Simulation summary

Compound	Symmetry	Theory	Lowest optical-branch frequency at the BZ center (negative for an imaginary mode) [1/cm]
SnGe9	No. 44	GFN1-xTB (tight binding)	43.94